First-principles data

## YAlGe (Cmcm)
DFT-PBE results
D_calc: 5.09 g/cm³
energy above the convex hull of competing phases: -33 meV per atom
crystal binding energy relative to isolated atoms: 4.46 eV/atom
electronic density of states at the Fermi level N(EF): 0.29 per eV per atom

## Th2N2Te (I4/mmm)
r²SCAN+rVV10 results
D_calc: 9.42 g/cm³
crystal binding energy relative to isolated atoms: 7.11 eV/atom
experiment: density = 9.44 g/cm³ ((Na0.25Bi0.75)2O2Cl type, X-ray density)

## CeCoAs (F-43m)
DFT-PBE results
D_calc: 7.81 g/cm³
energy above the convex hull of competing phases: 173 meV per atom
crystal binding energy relative to isolated atoms: 4.90 eV/atom

## RuVF8 (P-1)
r²SCAN+U results
D_calc: 3.94 g/cm³
energy above the convex hull of competing phases: 4 meV per atom